Calculated properties

Crystal	Symmetry	Theory	Volume [Å³/atom]
trigonal ZrTiN₂	P-3m1	PET-MAD-S 1.6 (machine-learned potential)	11
rhombohedral Ti₈PbSi₃N₄	R-3m	DFT-r2SCAN	13
tetragonal SrLa₂S₂F₄	I4/mmm	SevenNet-l3i5 (machine-learned potential)	18
Ga2SnTe	I-42d	DFT-r2SCAN	30
ZrTaCoSi2	I-4m2	DFT-r2SCAN	16
ScNi2Al	Fm-3m	MACE-MPA-0 (machine-learned potential)	14
Zr6NbBi	Amm2	PET-OMat-S (machine-learned potential)	23
Ti3MnO8	Cm	r2SCAN0	11
orthorhombic Y₃Pd	Pnma	MACE-MPA-0 (machine-learned potential)	28
tetragonal Ti₂MoMn₃	P4/mmm	DFT-PBEsol	13
monoclinic Pb₃GeSe₄	C2/m	DFT (LDA)	27
orthorhombic LaPd₃Sn	Imma	DFT-r2SCAN	21